## MgNb₂S₄ in Pnnm, (100) surface, 14.3 Å thick film
HSE06 results
remark: doubtful: the run may have ended in a false, metastable or unconverged electronic or spin state
calculated smallest direct gap: 0.230 eV

## Ba₂H₂Te in I4/mmm, (100) surface, 13.0 Å thick film
r2SCAN results
ionization energy: 2.4 eV

## GeNi₃PdSi in P3m1
r2SCAN results
density of states within about 0.4 eV of the Fermi level: 0.483 states/eV per atom

## Rh₃SbZn₂ in P-3m1
PET-OMAD-S (machine-learned potential) results
energy of formation: -0.4 eV/atom

## Cu₃Pd, film with its surfaces parallel to the (100) planes, approx. thickness 7 Å, Zn instead of the outermost Cu
HSE06 results
density of states within about 0.2 eV of the Fermi level: 0.392 states/eV per atom

## Mn₈Si in I4/mmm
BEEF-vdW results
remark: doubtful: the cells may be in different spin or electronic states, so their differences needn't come from the stated change
density of states within about 0.4 eV of the Fermi level: 1.283 states/eV per atom

## As₄Ga₇HgP₄ in P1, middle dopant pair
PET-OMat-S (machine-learned potential) results
remark: doubtful: the cell, or its vacuum, may be too small for this result
interaction energy of the pair (negative for attraction): 0.052 eV

## CaMgO₂, film with its surfaces parallel to the (010) planes, approx. thickness 9 Å, Cd instead of the outermost Mg
r2SCAN results
electron affinity: 1.5 eV

## CaO₃Zr in Cmcm, (010) surface, 10.3 Å thick film
PBEsol results
surface energy: 1.6 J/m2

## BaP₃Zn₃ in Pm-3n, In(Zn), site fraction 1/12
HSE06 results
remark: doubtful: this method may have relaxed the cell to another structure than the given one
density of states within about 0.4 eV of the Fermi level: 0.083 states/eV per atom

## BaLaNi2As2 in P-3m1
MACE-MPA-0 (machine-learned potential) results
bulk modulus: 69 GPa

## C₅Ta₂Ti₃ in Immm
PBEsol results
bulk modulus: 299 GPa